{"formula": "clean AlN (10-10) facet", "case": "reaction Al(CH3)3(g) → Al(CH3)2* + CH3* (dissociative adsorption; Al(CH3)2 goes to the N atom and CH3 to the Al atom) at two bonded surface atoms (bare Al and bare N), surface cell area 1.23 nm²", "xc": "r2SCAN+rVV10", "q_B(reacting N, TS) [e]": -2.52, "q_B(reacting C, TS) [e]": -0.73}
{"formula": "H2O2 adsorbate on non-crystalline SiO2 with an areal density of 4.1 OH groups per nm²", "case": "adsorbed as the whole molecule, 0.69 per square nanometre", "xc": "ωB97M-V//r2SCAN+rVV10", "remark": "the same calculation in r2SCAN+rVV10 missed its lab check; one small patch, and a learned potential made the glass; the surface is metastable, as it has a lower form", "adsorption energy E_ads (negative = exothermic) [eV]": -0.75}
{"formula": "Si", "case": "H interstitial next to the Fe interstitial, net spin moment: 2 μB for charge +1, 3 μB for charge 0, metastable defect configuration for charge 0", "xc": "HISS", "remark": "other motions may carry the capture; one vibration describes it poorly; such barriers missed their lab check, and real ones can be far lower", "non-radiative hole-capture barrier by Marcus theory, starting from charge state 0 [eV]": 0.06}
{"formula": "gas-phase dissociative electron attachment e⁻ + Co(allyl)(CO) → Co(CO)⁻ + allyl", "xc": "PBE0-D3(BJ)//ωB97X-D3(BJ)", "remark": "not checked against measurements", "reaction threshold energy from thermochemistry at 0 K [eV]": 1.88}
{"formula": "Cu2O(100) with 5.6 bridging OH per nm² (a model of copper's native oxide)", "case": "reaction [C2H3O2]* + Ru(EtCp)2 → EtCp* + [C2H3O2]Ru(EtCp)* (Ru(EtCp)2 = bis(ethylcyclopentadienyl)ruthenium) at a full inhibitor layer of acetic acid (bound by AcOH + OH* → C2H3O2* + H2O; 5.6 per nm²), less one molecule per cell,, 1.43 nm² cell", "xc": "optB88-vdW//r2SCAN+rVV10", "remark": "not checked against measurements; from a constrained structure, not a true saddle; the constraint may raise the top", "transition-state energy referenced to the reactants at infinite separation [eV]": 2.61, "activation barrier relative to the adsorbed state [eV]": 3.55}
{"formula": "O vacancy occupied by a single H atom in amorphous In-Ga-Zn-O (In:Ga:Zn = 5:1:6)", "case": "mean of the values at the individual sites", "xc": "HSE06 + transition-state theory with r2SCAN prefactors", "remark": "a learned potential made the glass; not checked against measurements; in r2SCAN it would probably ionise first at some sites", "log10 rate constant (s⁻¹) at 100 °C for transfer of H from metal to oxygen forming OH, lowest-barrier path, charge state +1": -1.0, "log10 rate constant (s⁻¹) at 250 °C for transfer of H from metal to oxygen forming OH, lowest-barrier path, charge state +1": 3.0, "log10 rate constant (s⁻¹) at 400 °C for transfer of H from metal to oxygen forming OH, lowest-barrier path, charge state +1": 5.3}
{"formula": "amorphous In-Ga-Zn oxide (In:Ga:Zn = 1:4:1)", "case": "O atom (bonded to 2 In and 2 Ga; 2.46 Å from the defect) at an O vacancy holding two H (charge +2; as one H on metal and a hydroxyl; the missing O was bonded to 1 In and 2 Ga; nearest metals Ga at 1.6 Å, Ga at 2.0 Å, In at 2.6 Å, Ga at 3.2 Å and Ga at 3.3 Å)", "xc": "r2SCAN", "remark": "not checked against measurements; a learned potential made the glass; without the cell's charged background, about 0.2 eV higher per unit of positive charge; with the core hole its sign may differ", "O 1s binding energy shift in the initial-state approximation, relative to the O mean in the pristine film [eV]": -0.10, "initial-state ΔBE(O 1s) vs. the same atom without the defect [eV]": 0.15}
{"formula": "interstitial Ru impurity in hydrogenated silicon nitride dielectric (amorphous SiN:H, [H] = 20 at.%)", "case": "in the +2 charge state, mean over the most stable site of each cell", "xc": "r2SCAN", "remark": "this method missed its lab check; the glass is a bond-switching model", "nearest-neighbor distance of Ru [Å]": 1.71}